First-principles data

DFT (r2SCAN) gives Fe_Si in TiSi [Pnma] a net Bader charge of iron of -1.04 e, a local magnetic moment on Fe of 2.06 μB, a defect relaxation volume of 1.4 Å3, a shortest Fe-Si interatomic distance of 2.36 Å and a shortest Fe-Ti interatomic distance of 2.48 Å.
DFT (r2SCAN) predicts that Fe_i diffusion in TaN [P-6m2] has a Q_Bader(Fe), lowest-energy state of -0.39 e, a μ(Fe) in the lowest-energy state of 0 μB, a relaxation volume Ω_rel of the lowest-energy state of 14.0 Å3, a shortest Fe-N distance in the lowest-energy state of 1.86 Å and a shortest Fe-Ta distance in the lowest-energy state of 2.25 Å.